Computed values

compound  system  method  remark  result
the gas-phase ligand exchange HfCl4 + SiH2Cl2 → HfHCl3 + SiHCl3  -  PBE0-D3(BJ)//ωB97X-D3(BJ)  not checked against measurements; a lower saddle may exist  relative enthalpy ΔH of the singlet TS in step 2 of 2 at 298 K (separated reactants as zero) 110.0 kJ/mol
gas-phase ligand exchange MoH2Cp2 + AlH3 → MoH3Cp + AlH2Cp  -  PW6B95-D3(BJ)//ωB97X-D3(BJ)  not checked against measurements  relative enthalpy ΔH of the singlet TS in step 2 of 2 at 298 K (separated reactants as zero) 13.0 kJ/mol
gas-phase ligand exchange Ru(C2H5)Cp(CO)2 + Al(CH3)3 → Ru(CH3)Cp(CO)2 + Al(C2H5)(CH3)2  -  ωB97M-V//ωB97X-D3(BJ)  not checked against measurements; a lower saddle may exist  relative enthalpy ΔH of the singlet TS in step 2 of 2 at 298 K (separated reactants as zero) 131.4 kJ/mol
gas-phase ligand exchange Rh(MeCp)(chd) + AlH3 → RhH(chd) + AlH2(MeCp)  chd: 1,3-cyclohexadiene  ωB97M-V//ωB97X-D3(BJ)  not checked against measurements; one step's saddle wasn't found in DFT  relative enthalpy ΔH of the singlet TS in step 1 of 2 at 298 K (separated reactants as zero) 10.6 kJ/mol
exchange reaction MoOF$_4$(g) + AlH$_3$(g) → MoH(O)F$_3$(g) + AlH$_2$F(g)  -  PW6B95-D3(BJ)//ωB97X-D3(BJ)  not checked against measurements  relative enthalpy ΔH of the singlet TS in step 2 of 2 at 298 K (separated reactants as zero) -122.3 kJ/mol
the gas-phase ligand exchange Pt(CH2CHCH2)2 + SiH2Cl2 → Pt(CH2CHCH2)Cl + SiH2ClCH2CHCH2  -  PW6B95-D3(BJ)//ωB97X-D3(BJ)  not checked against measurements  relative enthalpy ΔH of the singlet TS in step 1 of 2 at 298 K (separated reactants as zero) 71.5 kJ/mol
exchange reaction Ni(CH$_2$CHCH$_2$)$_2$(g) + AlH$_3$(g) → NiH(CH$_2$CHCH$_2$)(g) + AlH$_2$(CH$_2$CHCH$_2$)(g)  -  CCSD(T)//ωB97X-D3(BJ)  not checked against measurements; a large T1 diagnostic; its basis overbinds saddles with such heavy atoms, so the barrier is probably too low  relative enthalpy ΔH of the singlet TS in step 2 of 2 at 298 K (separated reactants as zero) -99.2 kJ/mol
gas-phase reaction SiCl(CH3)3 + Si(NH2)4 → Si(CH3)3(NHSi(NH2)3) + HCl  second reactant: a molecular model of an amino group; surface modeled: silicon nitride  ωB97M-V//ωB97X-D3(BJ)  not checked against measurements  relative enthalpy ΔH of the singlet TS in step 1 of 2 at 298 K (separated reactants as zero) 71.3 kJ/mol
the gas-phase oxidative addition Rh(EtCp) + SiH2Cl2 → Rh(SiH2Cl)(EtCp)Cl  -  PW6B95-D3(BJ)//ωB97X-D3(BJ)  the same calculation in ωB97M-V missed its lab check on activation energies  relative enthalpy ΔH of the singlet TS in step 2 of 2 at 298 K (separated reactants as zero) -134.3 kJ/mol
exchange reaction TiBr$_4$(g) + Al(CH$_3$)$_3$(g) → Ti(CH$_3$)Br$_3$(g) + Al(CH$_3$)$_2$Br(g)  -  r²SCAN-D4//ωB97X-D3(BJ)  not checked against measurements  relative enthalpy ΔH of the singlet TS in step 2 of 2 at 298 K (separated reactants as zero) 2.1 kJ/mol
the gas-phase protolysis IrF6 + HCl → IrClF5 + HF  -  PW6B95-D3(BJ)//ωB97X-D3(BJ)  the same calculation in ωB97M-V missed its lab check on activation energies; one step's saddle wasn't found in DFT; strong spin-orbit coupling is left out  transition-state enthalpy at 298 K (relative to the separated reactants, quartet path, step 2 of 2) 113.8 kJ/mol
gas-phase protolysis Pt(MeCp)(CH3)3 + HI → Pt(MeCp)(CH3)2I + CH4  -  r²SCAN-D4//ωB97X-D3(BJ)  the same calculation in ωB97M-V missed its lab check on activation energies  relative enthalpy ΔH of the singlet TS in step 1 of 2 at 298 K (separated reactants as zero) 64.5 kJ/mol
the gas-phase reaction SiCl(CH3)3 + Si(NH2)(OSiH3)3 → Si(CH3)3(NHSi(OSiH3)3) + HCl  second reactant: a molecular model of an amino group on oxide; surface modeled: silicon oxynitride  PBE0-D3(BJ)//ωB97X-D3(BJ)  not checked against measurements  relative enthalpy ΔH of the singlet TS in step 1 of 2 at 298 K (separated reactants as zero) 73.2 kJ/mol
gas-phase reaction HfCl4 + SiH3OSiOSiH3 → Hf(SiCl(OSiH3)2)Cl3  second reactant: a molecular model of a twofold Si, which is a silylene; surface modeled: silica  PW6B95-D3(BJ)//ωB97X-D3(BJ)  not checked against measurements  relative enthalpy ΔH of the singlet TS in step 1 of 2 at 298 K (separated reactants as zero) -50.5 kJ/mol
gas-phase proton-transfer reaction IrF$_6$ + HI → IrF$_5$I + HF  -  ωB97M-V//ωB97X-D3(BJ)  this method missed its lab check on activation energies; strong spin-orbit coupling is left out  transition-state enthalpy at 298 K (relative to the separated reactants, quartet path, step 1 of 2) -2.2 kJ/mol
the gas-phase ligand exchange BBr3 + AlH3 → BHBr2 + AlH2Br  -  PW6B95-D3(BJ)//ωB97X-D3(BJ)  not checked against measurements  relative enthalpy ΔH of the singlet TS in step 2 of 2 at 298 K (separated reactants as zero) -115.9 kJ/mol
gas-phase reaction HfCpCl3 + cyclo[OSiH2OSiH2OSiH2OSiH2] → Hf(OSiH2OSiH2OSiH2OSiH2Cl)CpCl2  second reactant: a molecular model of a siloxane ring of four Si; surface modeled: silica  ωB97M-V//ωB97X-D3(BJ)  not checked against measurements; part of the path wasn't followed, so the barrier may be higher  activation enthalpy ΔH‡ at 298 K relative to separated reactants (singlet pathway) 51.1 kJ/mol
exchange reaction RhCl(CO)$_2$(g) + AlH$_3$(g) → RhH(CO)$_2$(g) + AlH$_2$Cl(g)  -  r²SCAN-D4//ωB97X-D3(BJ)  not checked against measurements  relative enthalpy ΔH of the singlet TS in step 2 of 2 at 298 K (separated reactants as zero) -206.6 kJ/mol
gas-phase ligand exchange WH2Cp2 + Zn(C2H5)2 → WH(C2H5)Cp2 + ZnH(C2H5)  -  PBE0-D3(BJ)//ωB97X-D3(BJ)  not checked against measurements; part of the path wasn't followed, so the barrier may be higher  activation enthalpy ΔH‡ at 298 K relative to separated reactants (singlet pathway) 118.7 kJ/mol
gas-phase ligand exchange Ir(C2H4)2Cp + AlCl3 → Ir(C2H4)2Cl + AlCpCl2  -  ωB97M-V//ωB97X-D3(BJ)  not checked against measurements; a lower saddle may exist  relative enthalpy ΔH of the singlet TS in step 1 of 2 at 298 K (separated reactants as zero) 16.2 kJ/mol
the gas-phase ligand exchange WF6 + AlCl3 → WClF5 + AlCl2F  -  ωB97M-V//ωB97X-D3(BJ)  not checked against measurements; a lower saddle may exist  relative enthalpy ΔH of the singlet TS in step 2 of 2 at 298 K (separated reactants as zero) 34.5 kJ/mol
gas-phase addition of HCHO to MoO$_2$I$_2$ to form Mo(HCOO)(OH)I$_2$  -  PBE0-D3(BJ)//ωB97X-D3(BJ)  not checked against measurements  relative enthalpy ΔH of the singlet TS in step 1 of 2 at 298 K (separated reactants as zero) 67.8 kJ/mol
gas-phase oxidative addition RhCp + SiH2Cl2 → Rh(SiH2Cl)CpCl  -  r²SCAN-D4//ωB97X-D3(BJ)  the same calculation in ωB97M-V missed its lab check on activation energies  relative enthalpy ΔH of the singlet TS in step 2 of 2 at 298 K (separated reactants as zero) -156.5 kJ/mol
gas-phase ligand exchange Cu(Me-amd) + SiH3N(CH3)2 → Cu(N(CH3)2) + SiH3N(C(CH3)(NCH3))(CH3)  Me-amd: N,N'-dimethylacetamidinate  PW6B95-D3(BJ)//ωB97X-D3(BJ)  not checked against measurements  relative enthalpy ΔH of the singlet TS in step 1 of 2 at 298 K (separated reactants as zero) -77.6 kJ/mol